r²SCAN run on α-quartz silica (P3221) (remark: signs depend on the cell's orientation) finished: r11 (electronic contribution) = -0.24 pm/V, r41 (electronic contribution) = 0.00 pm/V
r²SCAN run on CuGaSeS (Cc) (remark: signs depend on the cell's orientation) finished: r51 (electronic contribution) = 1.98 pm/V, r13 (electronic contribution) = 1.97 pm/V, r42 (electronic contribution) = -1.81 pm/V, r23 (electronic contribution) = -1.80 pm/V, r53 (electronic contribution) = 0.87 pm/V, r31 (electronic contribution) = 0.84 pm/V
r2SCAN and r2SCAN+rVV10 run on defect chalcopyrite cadmium aluminum selenide (remark: signs depend on the cell's orientation) finished: r41 (electronic contribution) = 1.99 pm/V, r63 (electronic contribution) = 1.95 pm/V, r51 (electronic contribution) = 0.43 pm/V, r13 (electronic contribution) = 0.42 pm/V
r²SCAN run on RuAsP (Pmn21) (remark: signs depend on the cell's orientation) finished: r33 (electronic contribution) = -0.57 pm/V, r13 (electronic contribution) = -0.66 pm/V, r23 (electronic contribution) = -0.16 pm/V, r51 (electronic contribution) = -0.51 pm/V, r42 (electronic contribution) = -0.15 pm/V
r²SCAN run on BaZnB2O5 (C2) (remark: signs depend on the cell's orientation) finished: r52 (electronic contribution) = 0.77 pm/V, r41 (electronic contribution) = 0.75 pm/V, r63 (electronic contribution) = 0.69 pm/V, r12 (electronic contribution) = -0.65 pm/V, r22 (electronic contribution) = 0.59 pm/V, r61 (electronic contribution) = -0.65 pm/V
r²SCAN run on HoAl3(BO3)4 (R32) (remark: signs depend on the cell's orientation) finished: r11 (electronic contribution) = -0.71 pm/V, r41 (electronic contribution) = 0.00 pm/V
r²SCAN run on chalcopyrite ZnSnP2 (I-42d) (remark: signs depend on the cell's orientation) finished: r63 (electronic contribution) = -3.00 pm/V, r41 (electronic contribution) = -3.00 pm/V
r2SCAN and r2SCAN+rVV10 run on Ba2GeTe2F2 (P-4m2) (remark: signs depend on the cell's orientation) finished: r13 (electronic contribution) = 0.05 pm/V, r51 (electronic contribution) = 0.07 pm/V
r²SCAN run on Al4SnO7 (Pmn21) (remark: signs depend on the cell's orientation) finished: r33 (electronic contribution) = 0.28 pm/V, r42 (electronic contribution) = -0.15 pm/V, r13 (electronic contribution) = -0.05 pm/V, r51 (electronic contribution) = -0.05 pm/V, r23 (electronic contribution) = -0.14 pm/V
r²SCAN run on BaGa2O4 (Cmc21) (remark: signs depend on the cell's orientation) finished: r42 (electronic contribution) = 0.71 pm/V, r23 (electronic contribution) = 0.70 pm/V, r33 (electronic contribution) = -0.93 pm/V, r13 (electronic contribution) = 0.17 pm/V, r51 (electronic contribution) = 0.16 pm/V
r2SCAN and r2SCAN+rVV10 run on Cu3TaTe2Se2 (Cmm2) (remark: signs depend on the cell's orientation) finished: r51 (electronic contribution) = -1.73 pm/V, r13 (electronic contribution) = -1.61 pm/V, r33 (electronic contribution) = 1.21 pm/V, r23 (electronic contribution) = 0.68 pm/V, r42 (electronic contribution) = 0.67 pm/V
r²SCAN run on BiPdSbO6 (P312) (remark: signs depend on the cell's orientation) finished: r22 (electronic contribution) = -2.00 pm/V, r41 (electronic contribution) = 0.00 pm/V
r²SCAN run on InNbO4 (indium niobate) (Pnc2) (remark: signs depend on the cell's orientation) finished: r33 (electronic contribution) = 0.77 pm/V, r42 (electronic contribution) = 0.51 pm/V, r23 (electronic contribution) = 0.45 pm/V, r13 (electronic contribution) = 0.41 pm/V, r51 (electronic contribution) = 0.45 pm/V
r²SCAN run on BeCdGe2P4 (I-4) (remark: signs depend on the cell's orientation) finished: r41 (electronic contribution) = 2.55 pm/V, r63 (electronic contribution) = 2.65 pm/V, r51 (electronic contribution) = 0.50 pm/V, r13 (electronic contribution) = 0.52 pm/V
r²SCAN run on CaAg2SiS4 (I222) (remark: signs depend on the cell's orientation) finished: r63 (electronic contribution) = 0.28 pm/V, r41 (electronic contribution) = 0.29 pm/V, r52 (electronic contribution) = 0.24 pm/V
r²SCAN run on Cd4Al6O12Te (I-43m) (remark: signs depend on the cell's orientation) finished: r41 (electronic contribution) = 0.37 pm/V